Simulation summary

At the r2SCAN+U level, BaW6O18 (P6mm, #183) shows a magnetization of 0.019 T and a spin polarization at the Fermi level of 7 %.